{"formula": "NiVN", "sg": "P4/nmm", "xc": "r2SCAN meta-GGA", "largest local moment [Bohr magnetons]": 0.41, "magnetic polarization J [T]": 0.00, "magnitude of the spin polarisation of the Fermi-level density of states [%]": 0.0, "magnetic energy difference ΔE = E_other − E_FM (lowest-energy other order) [meV per magnetic atom]": -2}